Computed values

* orthorhombic ScHf<sub>2</sub>CuAu<sub>2</sub>Zn<sub>3</sub> in Amm2: r2SCAN meta-GGA volume-normalized absorption cross section of a small nanosphere in water (400–700 nm) 17 μm²/μm³, volume-normalized absorption cross section of a small nanosphere in water (700–1350 nm) 4.5 μm²/μm³
* trigonal Hg<sub>3</sub>GeSe<sub>2</sub>F<sub>6</sub> in P-3m1: r2SCAN+SOC valence-band spin-splitting energy 0.00 meV, k-linear spin-splitting coefficient of the valence band 0.00 eV Å, spin-splitting energy ΔE (CB) 0.00 meV, linear spin-splitting coefficient of the conduction band 0.00 eV Å
* orthorhombic Cu<sub>4</sub>Au<sub>3</sub>Zn in Immm: r2SCAN meta-GGA resistivity–mean free path product along the worst axis 9.95 ×10⁻¹⁶ Ω m²
* trigonal ScNiPtGa in P-3m1: r2SCAN meta-GGA electronic density of states N(E<sub>F</sub>) with SO coupling 0.54 per eV per atom